Computed values

1. a-SiO2 (4.1 OH/nm²), reaction O-H* + Ru(tmm)(CO)3 → O-Ru(CO)3(tmm·H)* (Ru(tmm)(CO)3 = tricarbonyl(trimethylenemethane)ruthenium) at a full inhibitor layer of HCOOH (bound by HCOOH + OH* → CHO2* + H2O; 4.1 per nm²), less one molecule per cell,, 1.45 nm² supercell: optB88-vdW//r2SCAN+rVV10 (remark: not checked against measurements; one patch of a glass that a learned potential made; the slab has a lower form) apparent activation energy relative to the separated reactants 0.57 eV, E_TS − E_IS, with the adsorbed state as initial state (IS) 1.31 eV, inhibitor-induced shift in transition-state energy (inhibited minus uninhibited surface, each at its best site) 0.67 eV, ΔE_r for forming the adsorbed products from the non-interacting reactants -0.30 eV